DFT results

r2SCAN predicts that magnesium-doped c-GaN with a doping level of 10^15.8 cm⁻³, grown in 10^0 bar of hydrogen at 1100 °C (anion share 1) and post-annealed at 860 °C (remark: hydrogen from H2 or its compound with the anion, whichever gives it the lower chemical potential) has a position of the Fermi level at room temperature of 0.250 eV and an acceptor ionization energy of 0.127 eV.